Computed values

Calculations on a neutral Mg-on-Ba antisite in BaSrMg2Si2 [P4mm] (24-atom cell, from the pure elements) with DFT (PBEsol) yield an E_form of 1.6 eV.
Calculations on the neutral point defect V(Sn) (site 1 of 2) in Pd12AuSn3 [P4/mmm] (32-atom cell) with DFT (PBEsol) yield a D(E) averaged from about 0.4 eV below to about 0.4 eV above E_F of 0.867 states/eV per atom.